| Crystal | Space group | Case | expt. | Functional | Remark | Result |
|---|---|---|---|---|---|---|
| Sc5Ti3N8 | R-3m | neutral Ti-on-Sc antisite (site 3 of 3), 32-atom cell | - | HSE06 | - | electronic density of states near the Fermi level (within about 0.4 eV) 0.219 states/eV per atom |
| Hg2Mo2Ni3Ir | No. 107 | - | - | r2SCAN | - | electronic density of states near the Fermi level (within about 0.4 eV) 0.661 states/eV per atom; Hill shear modulus 66.16 GPa; Hill Young's modulus EH 177.4 GPa; mixing enthalpy with respect to P4/mmm HgMoIr2 and P4/mmm HgMoNi2 -0.388 meV/atom; Hill-averaged Poisson ratio 0.341; longitudinal wave speed cL in a polycrystal 4.475 km s⁻¹ |
| Mo | - | - | shear modulus = 117 GPa (297 K), Young's modulus = 320 GPa (bcc, 293 K), C11 = 455 GPa (single crystal), C12 = 176 GPa (bcc), C44 = 109 GPa (bcc, single crystal) | r2SCAN | - | electronic density of states near the Fermi level (within about 0.4 eV) 0.623 states/eV per atom; Hill shear modulus 123.6 GPa; Hill Young's modulus EH 322.1 GPa; C11 487.9 GPa; C12 164.0 GPa; C44 103.1 GPa |
| RhPd3Te6 | No. 146 | - | - | HISS | doubtful: it relaxed to a cell whose proportions differ from the given one's by over 8% | electronic density of states near the Fermi level (within about 0.4 eV) 0.410 states/eV per atom |
| Sr2ZnGa3Al4 | No. 115 | point defect Au_Ga (4-fold site), 1 in 12 | - | optB88-vdW | - | electronic density of states near the Fermi level (within about 0.4 eV) 0.265 states/eV per atom |
| Cu7Sn | No. 225 | point defect V_Cu⁰ (next to 10 Cu and 2 Sn), 32-atom cell | - | HSE06 | - | electronic density of states near the Fermi level (within about 0.4 eV) 0.231 states/eV per atom |
| Nb4O5 | No. 137 | - | - | optPBE-vdW | - | electronic density of states near the Fermi level (within about 0.4 eV) 0.325 states/eV per atom |
| V2MoMn | No. 225 | point defect Ti_V, 12.5% Ti | - | LDA | - | electronic density of states near the Fermi level (within about 0.4 eV) 0.718 states/eV per atom |
| TaAu4 | C2/m | Ag substituting for Au (site 2 of 2), 1 in 24 | - | r2SCAN | - | electronic density of states near the Fermi level (within about 0.4 eV) 0.608 states/eV per atom |
| Ta2Mo | No. 12 | - | - | HSE06 | - | electronic density of states near the Fermi level (within about 0.4 eV) 0.670 states/eV per atom |
| TiF3 | Pm-3m | - | - | PBEsol | - | electronic density of states near the Fermi level (within about 0.4 eV) 0.556 states/eV per atom; spin polarisation near the Fermi level 88.67 %; maximum atom-resolved spin moment 0.771 Bohr magnetons |
| Zr5Sn3S | No. 193 | - | - | PBEsol | - | electronic density of states near the Fermi level (within about 0.4 eV) 0.505 states/eV per atom |
| MgPd2 | No. 62 | - | - | rev-vdW-DF2 | - | electronic density of states near the Fermi level (within about 0.4 eV) 0.369 states/eV per atom |
| V8GaC4 | No. 2 | - | - | r2SCAN-L | - | electronic density of states near the Fermi level (within about 0.4 eV) 0.692 states/eV per atom |
| ordered Sn0.5Si0.125Ge0.375 | No. 25 | point defect V_Ge⁰ (next to 2 Ge and 2 Sn), 32-atom cell | - | HSE06 | - | electronic density of states near the Fermi level (within about 0.4 eV) 0.183 states/eV per atom |
| Y2Cu3GaGe4 | P-4m2 | - | - | HSE12s | - | electronic density of states near the Fermi level (within about 0.4 eV) 0.152 states/eV per atom |
| Ti3Ga2N | No. 213 | - | - | r2SCAN+rVV10 | - | electronic density of states near the Fermi level (within about 0.4 eV) 0.681 states/eV per atom |
| Mg3Y3Rh2Zn | P31m | Hf substituting for Y, 1 in 9 | - | r2SCAN | - | electronic density of states near the Fermi level (within about 0.4 eV) 0.628 states/eV per atom |
| La2Ag2Sn3 | No. 11 | - | - | PBEsol | - | electronic density of states near the Fermi level (within about 0.4 eV) 0.333 states/eV per atom |
| CuAuSn | No. 139 | - | - | r2SCAN | - | electronic density of states near the Fermi level (within about 0.4 eV) 0.286 states/eV per atom |
| Hf5Sb3 | No. 69 | point defect V_Hf⁰ (11-fold site), 32-atom cell | - | HSE06 | - | electronic density of states near the Fermi level (within about 0.4 eV) 0.418 states/eV per atom |
| Zr2Ni2P3 | No. 2 | point defect Fe_Ni (site 1 of 2), 1 in 8 | - | r2SCAN | - | electronic density of states near the Fermi level (within about 0.4 eV) 0.466 states/eV per atom |
| CaPt2ZnSi | No. 129 | point defect V_Pt⁰ (5-fold site), 30-atom cell | - | optB88-vdW | - | electronic density of states near the Fermi level (within about 0.4 eV) 0.488 states/eV per atom |
| Sc6AsS5 | C2/m | Ti substituting for Sc (site 2 of 2), 4.17% Ti | - | r2SCAN+D3(BJ) | - | electronic density of states near the Fermi level (within about 0.4 eV) 0.496 states/eV per atom |